First-principles data

According to PBEsol, wurtzite SiGe has a density of 3.939 g/cm³, a mean distance to the nearest neighbour of 2.394 Å, a lattice constant a of 3.901 Å, a lattice constant c of 6.443 Å and a shortest distance from Si to another atom of 2.394 Å.
According to PBE, cubic intermetallic NbRu2Ir [Fm-3m] has a density of 13.30 g/cm³, a mean distance to the nearest neighbour of 2.703 Å, a lattice constant a of 6.243 Å and a mean distance from the Ir site to its 8 nearest neighbours of 2.703 Å.
According to PBEsol, Zn2SnSiO6 [R3] has a density of 6.102 g/cm³, a mean distance to the nearest neighbour of 1.874 Å, a lattice constant a of 5.074 Å, a lattice constant c of 13.68 Å and a mean distance from the Sn site to its 6 nearest neighbours of 2.065 Å.
According to r2SCAN, tetragonal Al [I4_1/amd] has a density of 2.395 g/cm³, a mean distance to the nearest neighbour of 2.710 Å, a lattice constant a of 5.248 Å, a lattice constant c of 2.718 Å and a mean distance from the Al site to its 6 nearest neighbours of 2.713 Å. When Al (phase not stated) is measured, the density is 2.7 g/cm³ (4.2 K, 99.7% purity).